{"formula": "GaO", "sg": "R-3", "xc": "r²SCAN", "shear elastic modulus [GPa]": 40, "elastic modulus [GPa]": 107}
{"formula": "Ir2Pd", "sg": "P-3m1", "xc": "LDA", "shear elastic modulus [GPa]": 161, "elastic modulus [GPa]": 416}
{"formula": "Y4C3", "sg": "I-43d", "xc": "r²SCAN", "shear elastic modulus [GPa]": 28, "elastic modulus [GPa]": 76}
{"formula": "CsB4O6", "sg": "P-3", "xc": "r²SCAN", "shear elastic modulus [GPa]": 19, "elastic modulus [GPa]": 48}
{"formula": "Pa3ZrN4", "sg": "Cmmm", "xc": "r²SCAN", "shear elastic modulus [GPa]": 117, "elastic modulus [GPa]": 301}
{"formula": "V4Au2C3", "sg": "P-6m2", "xc": "r²SCAN", "shear elastic modulus [GPa]": 89, "elastic modulus [GPa]": 235}
{"formula": "BaAgAsS3", "sg": "P21/c", "xc": "r2SCAN+rVV10", "shear elastic modulus [GPa]": 18, "elastic modulus [GPa]": 47}
{"formula": "Rb2UO2Cl4·2H2O", "sg": "P-1", "xc": "r2SCAN+rVV10", "shear elastic modulus [GPa]": 7, "elastic modulus [GPa]": 18}
{"formula": "SrLaPt2", "sg": "Amm2", "xc": "r²SCAN", "shear elastic modulus [GPa]": 26, "elastic modulus [GPa]": 68}
{"formula": "Zr24IrO47", "sg": "P1", "xc": "r²SCAN", "shear elastic modulus [GPa]": 88, "elastic modulus [GPa]": 230}
{"formula": "tetragonal BaO2", "sg": "I4/mmm", "xc": "r²SCAN", "shear elastic modulus [GPa]": 40, "elastic modulus [GPa]": 102}
{"formula": "L10 AgSbTe2", "xc": "r2SCAN+rVV10", "shear elastic modulus [GPa]": 23, "elastic modulus [GPa]": 61}
{"formula": "Be4TaN4", "sg": "P63/mmc", "xc": "r²SCAN", "shear elastic modulus [GPa]": 139, "elastic modulus [GPa]": 349}
{"formula": "Ru7Nb3O20", "sg": "Cmm2", "xc": "r²SCAN", "shear elastic modulus [GPa]": 93, "elastic modulus [GPa]": 245}
{"formula": "Ti2CdN", "sg": "P63/mmc", "xc": "r²SCAN", "shear elastic modulus [GPa]": 92, "elastic modulus [GPa]": 227}
{"formula": "Bi2(SO3)(SO4)2", "sg": "Cc", "xc": "r²SCAN", "shear elastic modulus [GPa]": 25, "elastic modulus [GPa]": 61}
{"formula": "In2AlAs3", "sg": "I-4m2", "xc": "r2SCAN+rVV10", "shear elastic modulus [GPa]": 33, "elastic modulus [GPa]": 85}
{"formula": "ordered K1.5Na0.5Zn6O7", "sg": "Pm", "xc": "r2SCAN+rVV10", "shear elastic modulus [GPa]": 33, "elastic modulus [GPa]": 88}
{"formula": "Al4Si4C7", "sg": "R-3m", "xc": "r²SCAN", "shear elastic modulus [GPa]": 157, "elastic modulus [GPa]": 371}
{"formula": "TiGeSi", "sg": "Cmcm", "xc": "r²SCAN", "shear elastic modulus [GPa]": 95, "elastic modulus [GPa]": 227}
{"formula": "Ba2RuH6", "sg": "Fm-3m", "xc": "r2SCAN+rVV10", "shear elastic modulus [GPa]": 23, "elastic modulus [GPa]": 59}
{"formula": "W4TeS7", "sg": "R3m", "xc": "r2SCAN+D4", "shear elastic modulus [GPa]": 35, "elastic modulus [GPa]": 85}
{"formula": "SiC", "sg": "R-3m", "xc": "r²SCAN", "shear elastic modulus [GPa]": 195, "elastic modulus [GPa]": 452, "measured": "SiC (phase not stated): shear modulus 170 GPa (polycrystal, 298 K); SiC (α (mainly 6H), P63mc): Young's modulus 410 GPa (ceramic, 99.3% dense, sintered with 3700 ppm B, minor graphite)"}
{"formula": "TlGd2CuO4", "sg": "P-3m1", "xc": "r2SCAN+U+rVV10", "shear elastic modulus [GPa]": 34, "elastic modulus [GPa]": 91}
{"formula": "MgPt3", "sg": "Pm-3m", "xc": "r²SCAN", "shear elastic modulus [GPa]": 85, "elastic modulus [GPa]": 224}
{"formula": "Lu2(CN2)3", "sg": "P6322", "xc": "r²SCAN", "shear elastic modulus [GPa]": 27, "elastic modulus [GPa]": 73}
{"formula": "Ta8Os3Ir5Be3Al3Sn5", "sg": "R3m", "xc": "r²SCAN", "shear elastic modulus [GPa]": 76, "elastic modulus [GPa]": 202}
{"formula": "NiAl7", "sg": "Fm-3m", "xc": "r²SCAN", "shear elastic modulus [GPa]": 51, "elastic modulus [GPa]": 131}
{"formula": "Zn17Zr18N36", "sg": "P3m1", "xc": "r²SCAN", "shear elastic modulus [GPa]": 80, "elastic modulus [GPa]": 209}
{"formula": "ThSi", "sg": "Cmcm", "xc": "r2SCAN+rVV10", "shear elastic modulus [GPa]": 37, "elastic modulus [GPa]": 100}
{"formula": "La8Rh7", "sg": "P-3m1", "xc": "r²SCAN", "shear elastic modulus [GPa]": 23, "elastic modulus [GPa]": 63}
{"formula": "MgZn5O6", "sg": "Cm", "xc": "r²SCAN", "shear elastic modulus [GPa]": 42, "elastic modulus [GPa]": 116}